Calculated properties

According to HSE06 on r2SCAN+rVV10 geometries, a substrate-free ZrO<sub>2</sub> film 8 cation layers thick, cut parallel to the (-101) plane of the monoclinic P21/c crystal (at +1.5% biaxial strain, bare) (remark: this method missed its lab check; the k-mesh can miss a band edge) has an IE from the bulk valence band edge (two-face mean) of 7.26 eV.

At the r²SCAN level, a vacancy of O in wurtzite BeO (space group P63mc) (charge -2, atom: O with 3 Be at 1.54 to 1.60 Å, 2.9 Å from the defect) (remark: leaves out electrons in basins with no nucleus) shows a ground-state Bader charge of O of -1.72 e and a defect-induced change in the Bader charge on oxygen of 0.00 e.

According to rev-vdW-DF2 with spin-orbit coupling, the AbA/CaC/AcA polytype of 3-layer WSe<sub>2</sub> (sites lettered from the bottom, anions in capitals) (remark: not checked against measurements) has a projected weight of the lowest-energy conduction band state on layer 2 from the bottom of 60 % and a projected weight of the lowest-energy conduction band state on layer 3 from the bottom of 16 %.

At the r2SCAN+rVV10 level, a loss peak (mostly the Si-H stretch of SiH bonded to Ge and two Si) in the infrared difference spectrum (after less before, reacting groups only, field normal to the surface, 20 cm-1 line width) of the step H* + H* → H2(g) (at two bonded surface atoms (Ge-H and Ge-H)) on H-covered Si(110) (1.3 nm² cell) (remark: the product may have lower forms) shows an ω<sub>harm</sub> of 2152 cm^-1.

According to PBEsol on r2SCAN+rVV10 geometries, a shorted capacitor of polar (Pca21) Hf0.5Zr0.5O2 (001) between Hf(0001) electrodes (8 cation planes thick, ordered alloy, hcp Hf strained to fit the film, abrupt single-domain model, polarization counted from cubic fluorite) (remark: not checked against measurements; the electrode is strained by up to 5.1%) has an out-of-plane electric field in the film (negative when opposite to the polarization) of 2.1 MV/cm.

At the r2SCAN+rVV10 level, o-HfO<sub>2</sub> (Pca2₁, polar) ((101) film at +3% biaxial strain) shows a density (ρ) of 10.195 g/cm³ and an effective IR-active phonon frequency of 272 cm^-1.

At the transition-state theory on r2SCAN+rVV10 level, bis(cyclopentadienyl)dimethylhafnium adsorbed on a full inhibitor layer of acetic acid (bound by AcOH + OH* → C2H3O2* + H2O; 3.4 per nm²) on a-SiO<sub>2</sub> with a surface OH coverage of 4.1 per nm² (1.45 nm² cell, gas at 10 Pa) (remark: not checked against measurements; one patch of a glass that a learned potential made; the slab has a lower form; with estimated vibrations) shows a log10 of the equilibrium fractional coverage by the intact molecule at 250 °C, ignoring reactions of -7.1.

At the CCSD(T)//ωB97X-D3(BJ) level, dissociative ionization of gaseous LaCl<sub>3</sub> into LaCl<sub>2</sub> + Cl⁺ + 2 e⁻ by electron impact (remark: not checked against measurements) shows a thermodynamic energy threshold E<sub>thr</sub> at 0 K of 18.17 eV.

At the LAK on r2SCAN geometries level, an O atom (bonded to 1 In, 1 Ga and 1 Zn; 2.82 Å from the defect) at an O vacancy holding one H (charge -1; as H on metal; the missing O was bonded to 2 Ga and 1 Zn; nearest metals Ga at 1.8 Å, Ga at 1.9 Å, Zn at 2.4 Å, Zn at 3.1 Å and Zn at 3.3 Å) in low-density non-crystalline InGaZnO<sub>4</sub> (mass density 5.24 g/cm³) (remark: such values missed their lab check; a learned potential made the glass; metals trap two of the electrons, and in HSE06 such forms are almost never as stable as charge +1; the sign means little, as η is near 1) shows a C_Q (e²qQ/h) of ¹⁷O of -4.77 MHz.

According to a collision-limit estimate on PBE0-D3(BJ) with Lindemann falloff, the gas-phase reaction RhCl(CO)2 → RhCl(CO) + CO (remark: not checked against measurements; spin-orbit coupling is treated only roughly; the products need a change of spin) has a log₁₀ k<sub>ub</sub> (s⁻¹), upper bound at T = 300 °C and p(N<sub>2</sub>) = 100 Pa of -2.8.

According to transition-state theory on HSE06-D3(BJ)//r2SCAN+rVV10, bis(acetylacetonato)dioxomolybdenum adsorbed on OH- and NH-terminated β-Si<sub>3</sub>N<sub>4</sub>(0001) (6.0 OH/nm², 6.0 NH/nm²) (1.50 nm² cell, gas at 10 Pa) (remark: not checked against measurements; the slab has a lower form) has a log10 of the equilibrium fractional coverage by the intact molecule at 250 °C, ignoring reactions of -2.1.

At the HSE06 level, Ga at the Mg position in normal spinel magnesium aluminate (remark: a lower state may be missing; a charge may not be stable; this method missed its lab check on levels) shows a full width at half maximum of the emission band at room temperature for hole capture at charge 0 of 0.89 eV.

At the ωB97M(2)//PBE0-D3(BJ) level, the gas-phase reaction SnMe3(tBu) → SnHMe3 + Me2C=CH2 (remark: not checked against measurements) shows a reaction enthalpy ΔH<sub>r</sub> at T = 298 K of 88.1 kJ mol⁻¹.

At the CCSD(T)//ωB97X-D3(BJ) level, C<sub>2</sub>F<sub>4</sub>(g) + e⁻ → CF<sub>2</sub>⁻(g) + CF<sub>2</sub>(g) (parent molecule: tetrafluoroethylene) (remark: not checked against measurements) shows a thermodynamic energy threshold E<sub>thr</sub> at 0 K of 2.68 eV.

According to PBEsol, the fcc Al Σ29(520)/[001] symmetric tilt boundary (remark: the same calculation in r2SCAN missed its lab check) has a grain boundary energy per unit area of 0.588 J m-2.

At the ωB97X-D3(BJ) level, gaseous SnF4(thf)⁺ (doublet, in loosely held pieces, cation of: tetrafluoro(tetrahydrofuran)tin) shows a Hirshfeld charge on Sn of 1.00 e, a lowest Hirshfeld (stockholder) charge at any one fluorine centre of -0.26 e, a maximum Hirshfeld atomic charge q<sub>max</sub>(F) of -0.22 e, a Hirshfeld spin density on Sn of 0.00 and a Hirshfeld spin population per F atom of 0.00.

At the r2SCAN on r2SCAN+rVV10 geometries level, a surface Co atom (bonded to 7 Si, and to 2 C of the adsorbate; 0.4 Å below the adsorbate-free surface's top heavy atom) beside intact adsorbed CpH on clean Si-Co-Si trilayer-terminated CoSi<sub>2</sub>(111) (coverage 0.91 per nm²) shows a ground-state Bader charge of Co of -0.73 e and a final-state Bader charge of Co, including the core-hole charge of -0.52 e.

At the ωB97X-D3(BJ) level, the pre-reactive complex for gas-phase ligand exchange between Al(CH<sub>3</sub>)<sub>2</sub>Cl and Zn(C<sub>2</sub>H<sub>5</sub>)<sub>2</sub> to form Al(C<sub>2</sub>H<sub>5</sub>)(CH<sub>3</sub>)Cl and Zn(C<sub>2</sub>H<sub>5</sub>)(CH<sub>3</sub>) (singlet) shows an Al-C internuclear distance for the bond broken in going from reactants to products of 1.97 angstrom, a MBO of the Al–C bond that breaks in the reaction of 1.08, a Zn-C internuclear distance for the bond broken in going from reactants to products of 2.14 angstrom, a MBO of the Zn–C bond that breaks in the reaction of 0.60, an Al-C bond distance (bond that forms during the reaction) of 2.14 angstrom and a Mayer bond order of the Al–C bond formed in the reaction of 0.47.

According to r2SCAN+rVV10, a stack of MoSe2, MoSe2 and WSe2 (bottom to top) in AbA CaC BcB stacking (sites lettered from the bottom, anions in capitals, strained to a common lattice) (remark: not checked against measurements) has a sheet density of electrons donated by layer 1 to layer 2 above of -1.57 ×10¹² cm⁻² and a sheet density of electrons donated by layer 2 to layer 3 above of -2.45 ×10¹² cm⁻².

At the PBEsol + defect scattering theory level, interstitial C in Al3V (space group I4/mmm) (D022 structure) (remark: not checked against measurements; only the initial slope, as a whole at.% may add far less; may not be converged with the cell's size) shows an isotropic average of the dilute-limit defect resistivity per at.% of 76.8 μΩ cm per at.%.

At the PBE0-D3(BJ)//ωB97X-D3(BJ) level, the gas-phase dissociative electron attachment e⁻ + HfCpF3 → HfCpF2⁻ + F (remark: not checked against measurements) shows a thermodynamic energy threshold E<sub>thr</sub> at 0 K of 6.14 eV.

At the r2SCAN+rVV10 level, polar orthorhombic (Pca21) HfO2 with Ti on 6.25% of the cation sites (clamped to the polar phase's (111) plane at -1% biaxial strain, in its own lowest orientation, one quasi-random Hf30Ti2O64 cell) shows an effective coordination number of titanium of 6.2, a mean Ti bond length of 2.024 angstrom, an effective coordination number of hafnium of 6.8, a mean Hf bond length of 2.122 angstrom, an effective coordination number of oxygen of 3.4 and a mean O bond length of 2.113 angstrom.

At the r²SCAN level, In on Ni's site in NiSi (space group Pnma) shows a ΔV<sub>rel</sub>, 192-site supercell of 15.7 Å3, a separation between the defect atom and its nearest Si neighbour of 2.52 angstrom and a Bader net charge of the indium atom forming the defect of 0.38 e.

At the transition-state theory on r2SCAN+rVV10 level, tricarbonyl(trimethylenemethane)ruthenium adsorbed on a full inhibitor layer of 1,3-dimethylimidazol-2-ylidene (bound by IMe → C5H7N2* + ½ H2; 3.4 per nm²) on clean Cu(111) surface (1.48 nm² cell, gas at 10 Pa) (remark: not checked against measurements; with estimated vibrations) shows a log10 of the equilibrium fractional coverage by the intact molecule at 250 °C, ignoring reactions of -9.9.